| Formula | Space group | System | Method | Conduction-band effective mass [m_e] |
|---|---|---|---|---|
| In4Se4Sn | Pa-3 | - | r²SCAN | 0.13 |
| Bi2O9Si3 | P63/m | (10-10) biaxial strain, ε = -0.75% | GGA-PBEsol | 0.85 |